DFT results

Formula	Symmetry	Case	Method	Strain energy [meV per atom]	Average in-plane stress (tensile positive) [GPa]
Nb2RuCo3	R-3m	+3% biaxial strain in the (0001) plane, other dimensions held	MACE-MPA-0 (machine-learned potential)	36.82	13.32